* MnCu6La4S10 (P-1): revPBE+D3 (remark: D3 may have made this false; in its own antiferromagnetic order) net magnetization 0.00 Bohr magnetons per atom